| Crystal | Symmetry | Case | Theory | Result |
|---|---|---|---|---|
| Au3VO4 | C2/c | - | PBE+U | average volume per atom 18.9 Å^3/atom |
| LuScSi2S7 | C2 | at 8 GPa | r2SCAN meta-GGA | lattice constant a 8.171 Å; b-axis length 9.987 Å; c 5.518 Å; mass density 3.754 g/cc; avg. NN distance rNN 2.162 Å; mean first-shell distance at the S site 2.091 Å |
| La2RuAlO6 | P4/mmm | - | PET-OMat-S (machine-learned potential) | frequency of the lowest Γ-point optical mode (negative values denote imaginary frequencies) -72.43 cm⁻¹ |
| Hf2TaS3Se3 | P3m1 | ε_biax = -3.6% in the (0001) plane | PBE+D3(BJ) | calculated Eg 0.00 eV |
| TaMoCo4Ni2 | Amm2 | - | PET-OMat-S (machine-learned potential) | average volume per atom 11.8 Å^3/atom |
| luzonite-type InGa3As4 | - | ε_biax = +1.2% in the (001) plane | GFN1-xTB (tight binding) | average volume per atom 24.5 Å^3/atom |
| Sn2SeS3 | R-3m | - | WC | C33 83.94 GPa; C44 23.68 GPa; Poisson's ratio νH in the Hill approximation 0.235; longitudinal sound speed in the polycrystalline material 3.884 km s⁻¹; polycrystalline transverse sound velocity 2.286 km s⁻¹; ΘD (elastic) 260.6 K |
| BaSrPb6 | Fm-3m | - | r2SCAN meta-GGA | average volume per atom 32.3 Å^3/atom |